DFT results

Mg12In3Bi [P4/mmm], neutral magnesium vacancy (site 1 of 5), supercell size: 32 atoms, reference: pure elements by LDA (remark: doubtful: it includes the strain energy of another functional's geometry) -> formation energy E_f 0.9 eV
CaHgO2 [C2/m] by AFQMC -> crystal binding energy relative to isolated atoms 3.875 eV atom⁻¹
La3AuAl3Si2 [P-62m], (10-10) surface, 12.5 Å film by mBEEF -> workfunction 2.5 eV
Al2Se5 [C2/m], free-standing 2D crystal, 1-layer by rVV10 -> formation energy from the elements -0.5 eV atom⁻¹
CaAu2Si2(100) surface [I4/mmm], d_slab = 6.5 Å by HSE12+SOC -> calculated band gap 0.0 eV
Cs2CuAgCrTe4 [Cm] by HSE12s -> cell volume per atom 32 Å^3/atom
La3AlS6 [R3] by HSE06 -> calculated band gap 3.1 eV
UIrSi [Pnma] by r²SCAN -> electronic DOS in a window of about ±0.4 eV centered on the Fermi energy 0.997 states/eV per atom, spin polarization ratio near the Fermi energy 32.38 %, maximum local spin moment 1.828 μ_B